At the HSE06 ΔSCF on r2SCAN geometries level, Sc on Hf's site next to Ta on Hf's site in HfZrO4 [Pc] (polar orthorhombic phase, Hf and Zr in alternate (001) planes, charge 0, atom: Ta with 7 O at 1.94 to 2.21 Å, part of the defect) (remark: such values missed their lab check, which had only other elements; the frozen core may make Ta's shifts 10 to 20% too large) shows a Ta 4f BE shift referenced to the tantalum-on-hafnium defect with charge +1 of -0.20 eV.

According to LAK ΔSCF on r2SCAN geometries, a Ta atom (bonded to 6 N at 1.78 to 2.54 Å; bonded to the added N; in the electrode's outer plane) at interstitial N (2.0 Å into the amorphous SiO2 from the electrode's outer plane) in a stack of amorphous SiO2 between TaN(001) electrodes with 4.0 more O per nm² (remark: atoms' shifts narrowly missed their lab check; one small model of the interface; atoms move off their sites) has a Ta 4f core-level shift (CLS) referenced to the same atom in the defect-free cell of 0.44 eV.

According to r2SCAN ΔSCF, a chlorine substitutional on oxygen neighboring a tantalum substitutional on zirconium in monoclinic ZrO₂ (charge -2, on the O site with 3 Zr at 2.05 to 2.16 Å, atom: Ta with 5 O at 2.02 to 2.22 Å, 1 Cl at 2.46 Å and 1 Zr at 2.71 Å, part of the defect) (remark: such values missed their lab check, which had only other elements; the frozen core may make Ta's shifts 10 to 20% too large) has a Ta 4f BE shift referenced to the tantalum-on-zirconium defect with charge +1 of -4.43 eV, a Ta 4f initial-state CLS vs. Ta_Zr (q = +1) of -3.59 eV and a final-state contribution to the Ta 4f core-level shift relative to Ta on the Zr site in charge state +1 of -0.84 eV.